a Si dangling bond (backed by one Ge, one O and one Si) near the interface of HfO2/SiO2 on Si0.75Ge0.25(001) strained to Si (0.6 Å into the Si0.75Ge0.25 from interface 1, the upper (001) face of Si0.75Ge0.25 against SiO2, total charge 0, reaction: Si-H + H2S → Si-SH + H2) was studied in HSE (remark: one path at one site in one model; the molecule starts bonded to another atom; an end point may not be fully relaxed; the reactants have a lower arrangement; the products have a lower arrangement; not checked against measurements), where its reaction energy (negative = exothermic) equals 1.18 eV.
Within HISS, a Ga DB backed by three N atoms near the interface of SiO₂ with the polar faces of Al₀.₂₅Ga₀.₇₅N (0.6 Å into the Al0.25Ga0.75N from interface 1, the metal face, (0001), of Al0.25Ga0.75N against SiO2, total charge 0, reaction: Ga-H + H′2 → Ga-H′ + HH′) (remark: one path at one site in one model; not checked against measurements) is found to have a reaction energy (negative = exothermic) of 0.00 eV.
Within r²SCAN+rVV10, a regular As-As bond near the interface of Al2O3 on As-terminated In0.5Ga0.5As(001) (1.2 Å into the In0.5Ga0.5As from interface 1, the upper As-terminated (001) face of In0.5Ga0.5As against Al2O3, total charge 0, reaction: among the atoms of As-As + HCl, a step that breaks As-As and As-H and forms As-As and As-H) (remark: one path at one site in one model; not checked against measurements) is found to have a reaction energy (negative = exothermic) of -0.77 eV.
silicon dangling bond with two Si neighbors and one O neighbor, near the interface between Si(001) and Al₂O₃ (0.6 Å into the Si from interface 1, the upper (001) face of Si against Al2O3, total charge 0, reaction: among the atoms of Si-H + HCl, a step that breaks Si-H and O-H and forms Si-Cl, Al-O and H-H) was studied in HISS (remark: one path at one site in one model; the products have a lower arrangement; not checked against measurements), where its reaction energy (negative = exothermic) equals 0.65 eV.
a Ga DB backed by three N atoms near the interface of SiO₂ with the polar faces of GaN (0.7 Å into the GaN from interface 1, the Ga face, (0001), of GaN against SiO2, total charge 0, reaction: among the atoms of Ga• + H2S, a step that breaks Ga-O, Ga-O and S-H and forms Ga-H and Ga-S) was studied in RPBE (remark: one path at one site in one model; not checked against measurements), where its reaction energy (negative = exothermic) equals -1.03 eV.
a regular Hf-O bond near the interface of monoclinic HfO₂(001) on amorphous SiO₂ (0.1 Å into the monoclinic HfO2 from interface 2, total charge 0, reaction: among the atoms of Hf-O + H2, a step that breaks Si-O and H-H and forms Si-H, Si-O and O-H) was studied in HSE (remark: one path at one site in one model; not checked against measurements), where its reaction energy (negative = exothermic) equals 1.28 eV.
Within RPBE, an O vacancy near the interface of SiO₂ on both polar faces of 4H-SiC (3.1 Å into the amorphous SiO2 from interface 1, the Si face, (0001), of 4H-SiC against SiO2, total charge 0, reaction: Si-Si + NH3 → Si-NH2 + H-Si) (remark: one path at one site in one model; the bonds that change differ from those named; an end point may not be fully relaxed; the reactants have a lower arrangement; the products have a lower arrangement; not checked against measurements) is found to have a reaction energy (negative = exothermic) of -0.83 eV.
Within HISS, a near-interface Si dangling bond with three Si back-bonds at HfSiO₄/Si(001) (0.6 Å into the Si from interface 1, the upper (001) face of Si against HfSiO4, total charge 0, reaction: Si• + H2S → Si-SH + H) (remark: one path at one site in one model; the released atom ends up bonded, not free; an end point may not be fully relaxed; the path dips below its start; not checked against measurements) is found to have a reaction energy (negative = exothermic) of 0.38 eV.